Calculated properties

crystal & space group & system & functional & remark & surface energy [J m-2] \\
\hline
InNiMg & #62 & (100) surface plane, 12.8 Å film & HSE12s+SOC & doubtful: it includes the strain energy of another functional's geometry & 1.09 \\
TlHClBr & #8 & (010) surface plane, 15.0 Å film & HISS & doubtful: it includes the strain energy of another functional's geometry & 0.05 \\